PET-OMat-S+D3(BJ) (machine-learned potential) run on Zn5Se2Te3 [I-4m2], -1.5% uniaxial strain along [001] finished: average volume per atom = 25.8 A^3/atom
DFT (PBE) run on BaSrRu2O6 [Imm2] finished: ΔEf = -1.75 eV/atom
PET-OMat-S (machine-learned potential) run on trigonal Te [P3_121] (remark: doubtful: it relaxed to a cell whose proportions differ from the given one's by over 8%) finished: Hill shear modulus = 11.55 GPa, Young's modulus (Voigt–Reuss–Hill average) = 29.91 GPa, elastic stiffness coefficient c11 = 32.25 GPa, elastic stiffness coefficient c12 = 15.27 GPa, elastic stiffness coefficient c13 = 20.53 GPa, elastic stiffness coefficient c33 = 49.24 GPa; vs experiment: shear modulus 16 GPa (trigonal), Young's modulus 43 GPa (trigonal), C11 32.7 GPa (trigonal, single crystal, constant electric field), C12 8.6 GPa (trigonal, single crystal, constant electric field), C13 25.7 GPa (trigonal, single crystal, 298 K), C33 72.2 GPa (trigonal, adiabatic)
PET-MAD-S 1.6 (machine-learned potential) run on LaYPt4Ga4 [P4mm] finished: elastic stiffness coefficient c11 = 134.5 GPa, elastic stiffness coefficient c12 = 74.26 GPa, elastic stiffness coefficient c13 = 112.4 GPa, elastic stiffness coefficient c33 = 147.0 GPa, elastic stiffness coefficient c44 = 27.68 GPa
DFT-LDA run on GeSc2TeS3 [Imm2], +3.6% biaxial (001) strain at constant perpendicular cell length finished: energy relative to the unstrained structure = 26.64 meV atom⁻¹, mean in-plane stress (negative in compression) = 5.394 GPa
DFT (PBEsol) run on BaPbHfZrO6 [Pmmm], +2% uniaxial strain along [010], other dimensions held finished: energy relative to the unstrained structure = 5.005 meV atom⁻¹, stress along the uniaxial loading direction (positive for tension) = 5.482 GPa
r2SCAN meta-GGA run on AuAg9InBi [Pm] finished: density of electronic states g(E) within roughly 0.4 eV on either side of the Fermi level = 0.260 states/eV per atom
DFT (PBEsol) run on In2Ga3AlP6 [P3m1] finished: density = 4.120 g cm⁻³, nearest-neighbor distance averaged over all atoms = 2.383 Å, a = 3.951 Å, lattice parameter c = 19.42 Å, average distance from the P site to its 4 nearest neighbors = 2.424 Å
DFT (PBE) run on Pb2HfTiO6 [P4/mmm] finished: theoretical minimum direct band gap = 1.697 eV
vdW-DF-cx run on RuCo [Pm-3m] finished: theoretical bandgap energy = 0.00 eV
CHGNet 0.3.0 (machine-learned potential) run on cubic Laves phase LaAl2 [Fd-3m] finished: speed of sound (longitudinal, polycrystalline) = 4.066 km s⁻¹, speed of sound (shear waves, polycrystal) = 1.577 km s⁻¹, Debye temperature from elastic constants = 188.6 K; vs experiment: Debye temperature 374 K (cubic Laves)
SCAN run on L12 PtFe3 finished: density of electronic states g(E) within roughly 0.2 eV on either side of the Fermi level = 0.963 states/eV per atom, mean Fermi speed = 3.084 10⁵ m/s, spin polarization ratio near the Fermi energy = -78.52 %, maximum atom-resolved spin moment = 3.031 μ_B; vs experiment: ordered moment 2.7 μB (ordered fcc, for Fe)